Formula, Symmetry, Case, Method, Remark, ⁶⁹Ga isotropic hyperfine coupling [MHz], ⁶⁹Ga anisotropic hyperfine parameter b (A∥ = a + 2b) [MHz]
wurtzite GaN, -, "Ca_{Ga}-As_{N}, charge 0, spin 1/2, about C3v symmetry, nucleus: Ga with 4 N at 1.96 to 1.97 Å, 3.12 Å from the atom with the most spin", r²SCAN on HSE06 geometries, the isotropic part lacks core polarization; in a test radical the isotropic part was over 25% off the all-electron value, -12.0, 0.22
β-Ga2O3, C2/m, "Re on Ga's site, charge +2, spin 1, on the Ga site with 6 O at a mean 2.00 Å, about C1 symmetry, nucleus: Ga with 6 O at 1.90 to 2.12 Å, 3.13 Å from the atom with the most spin", PBEsol on HSE06 geometries, the isotropic part lacks core polarization, 102, 2.56